formula	case	functional	remark	shortest Ru-Al distance from the solute [Å]	Bader charge of the Ru solute [e]	Voronoi volume of the Ru solute [Å³]
Ru replacing Sc at the coincidence heterointerface of Al3Sc(111) and the N-terminated (0001) face of WC-prototype TaN	most stable site, one solute atom per 0.87 nm², matched at 1:4 surface cells, rotated by 0°, TaN strained by -1.6% and -1.6%	DFT-r2SCAN	an idealized interface, with no sites tried inside the TaN	2.66	-2.45	15.7